RPBE//r2SCAN+rVV10 predicts that the removal of one surface atom as CuBr(g) on Cu(110) + 1.4 Br/nm² (adsorbed on the bare surface) (0.72 nm² cell) (remark: not checked against measurements; an upper bound) has a lowest-energy removal cost among the sites examined, any ligands taken off the surface of 2.84 eV.
RPBE//r2SCAN+rVV10 gives the removal of one surface atom as AlF3(g) on initially bare α-Al2O3(0001), after adsorbing 5.1 HF per nm² (1.37 nm² cell) (remark: not checked against measurements; a rebuilt layer, which a real surface needn't reach; an upper bound) a lowest-energy removal cost among the sites examined, any ligands taken off the surface of 4.06 eV.
RPBE//r2SCAN+rVV10 predicts that the removal of one surface atom as NF3(g) on initially bare TiN(100), after replacing 5.6 N per nm² by 3 F each (0.71 nm² cell) (remark: not checked against measurements; a rebuilt layer, which a real surface needn't reach; an upper bound) has a lowest-energy removal cost among the sites examined, any ligands taken off the surface of 15.19 eV.
RPBE//r2SCAN+rVV10 gives the removal of one surface atom as H2O(g) on initially bare bixbyite In2O3(111), after adsorbing 13.5 H per nm² (1.78 nm² cell) (remark: not checked against measurements; a rebuilt layer, which a real surface needn't reach; an upper bound; electrons probably enter the slab's conduction band, so it's sensitive to the cell and method) a lowest-energy removal cost among the sites examined, any ligands taken off the surface of 0.60 eV.
r2SCAN+rVV10 gives the removal of one surface atom as SiF4(g) on Si(100)-(2×1), with one H on each dimer atom, after replacing 6.8 H per nm² by F (1.18 nm² cell) (remark: not checked against measurements; an upper bound) a lowest-energy removal cost among the sites examined, any ligands taken off the surface of 4.25 eV.
r2SCAN+rVV10 gives the removal of one surface atom as Ni(g) on Ni(100) + 16.7 S/nm² (adsorbed on the bare surface) (0.96 nm² cell) (remark: not checked against measurements; a rebuilt layer, which a real surface needn't reach; an upper bound; its electronic state is in doubt) a lowest-energy removal cost among the sites examined, any ligands taken off the surface of 4.66 eV.
RPBE//r2SCAN+rVV10 gives the removal of one surface atom as AlH3(g) on initially bare Al(110), after adsorbing 17.8 H per nm² (0.90 nm² cell) (remark: not checked against measurements; a rebuilt layer, which a real surface needn't reach; an upper bound) a lowest-energy removal cost among the sites examined, any ligands taken off the surface of 1.24 eV.
HSE06//r2SCAN+rVV10 predicts that the removal of one surface atom as SiF4(g) on (0001) surface of β-Si$_{3}$N$_{4}$ carrying 6.0 fluorine atoms and 6.0 NH groups per nm², following HF adsorption to a coverage of 0.7 nm⁻² (1.50 nm² cell) (remark: not checked against measurements; an upper bound) has a lowest-energy removal cost among the sites examined, any ligands taken off the surface of 5.28 eV.
r2SCAN+rVV10 predicts that the removal of one surface atom as PtBr(g) on Pt(111) + 7.5 Br/nm² (adsorbed on the bare surface) (0.80 nm² cell) (remark: not checked against measurements; a rebuilt layer, which a real surface needn't reach; an upper bound) has a lowest-energy removal cost among the sites examined, any ligands taken off the surface of 4.72 eV.
rev-vdW-DF2//r2SCAN+rVV10 predicts that the removal of one surface atom as Mo(g) on Mo(100) + 2.5 F/nm² (adsorbed on the bare surface) (0.79 nm² cell) (remark: not checked against measurements; a rebuilt layer, which a real surface needn't reach; an upper bound; r2SCAN+rVV10's magnetism here may be an artefact) has a lowest-energy removal cost among the sites examined, any ligands taken off the surface of 7.01 eV.
rev-vdW-DF2//r2SCAN+rVV10 gives the removal of one surface atom as Si(g) on Si0.5Ge0.5(100), with OH on each dimer's Si and H on its Ge, on alternate sides of the row (1.23 nm² cell) (remark: not checked against measurements; an upper bound; one random arrangement of the alloy) a lowest-energy removal cost among the sites examined, any ligands taken off the surface of 5.86 eV.
RPBE//r2SCAN+rVV10 gives the removal of one surface atom as H2O(g) on initially bare α-quartz SiO2(0001), closed by siloxane bridges, after adsorbing 2.8 HCl per nm² (1.44 nm² cell) (remark: not checked against measurements; a rebuilt layer, which a real surface needn't reach; an upper bound) a lowest-energy removal cost among the sites examined, any ligands taken off the surface of 0.55 eV.